RPBE gives Si diffusion along the Cu(111)/N-terminated WC-type TaN(0001) coincidence interface (domain-matched at 4:3 surface unit cells, 30° twist, TaN carrying strains of -0.6% and -0.6%) (remark: the same calculation in r2SCAN missed its lab check; an idealized interface) a segregation energy from its most stable site in bulk Cu (negative if bound) of -0.48 eV. RPBE gives N at the Σ11 [1-10] symmetric tilt grain boundary with (332) boundary plane in fcc Cu (solute coverage 0.83 atoms/nm²) (remark: the same calculation in r2SCAN missed its lab check) a segregation energy from its most stable site in bulk Cu (negative if bound) (most stable site) of -0.50 eV. RPBE+D4 predicts that C diffusion along the coincidence interface of Cu(111) with two sheets of graphene (12:13 coincidence cell, 16.1° rotation, graphene strained -1.5% and -1.5%) (remark: the same calculation in r2SCAN missed its lab check; an idealized interface; its electronic state is unsure; its dispersion energy is unsure) has a segregation energy from its most stable site in bulk Cu (negative if bound) of -0.30 eV.